Calculated properties

Li4MgSi2 [R3m] / r²SCAN / density: 1.67 g/cm³ / energy above competing phases: 87 meV/atom / cohesive energy: 2.67 eV/atom / states at Fermi level: 0.23 per eV per atom
Lu2NbRu2Ir [P4/mmm] / GGA-PBEsol / density: 13.54 g/cm³ / states at Fermi level: 0.39 per eV per atom
YTl2O [P4/nmm] / r2SCAN+rVV10 / density: 9.81 g/cm³ / energy above competing phases: 25 meV/atom / cohesive energy: 4.69 eV/atom / states at Fermi level: 0.27 per eV per atom
Hg3Te2Cl2 [I213] / r2SCAN+rVV10 / density: 7.63 g/cm³ / energy above competing phases: -59 meV/atom / cohesive energy: 1.96 eV/atom [measured: density 7.12 g/cm³ (powder)]